Computed values

amorphous InGaZnO4 of low density (4.75 g/cm³), O atom (bonded to 2 In, 1 Ga and 1 Zn; 3.00 Å from the defect) at interstitial H (charge -1; as H on metal; nearest metals Ga at 1.7 Å, Zn at 1.7 Å, Zn at 3.4 Å, In at 3.6 Å and Zn at 3.6 Å)
functional: r²SCAN
remark: such values missed their lab check; a learned potential made the glass; usually not the lowest form at this charge
quadrupole coupling C_Q of ¹⁷O: 2.05 MHz
field-gradient asymmetry η: 0.65

non-crystalline In-Zn oxide of metal composition In:Zn = 1:5, O atom (bonded to 1 In and 3 Zn at 1.93 to 2.14 Å), melt-quench model no. 2, without defects
functional: LAK on r2SCAN geometries
remark: such values missed their lab check; a learned potential made the glass
quadrupole coupling C_Q of ¹⁷O: 1.51 MHz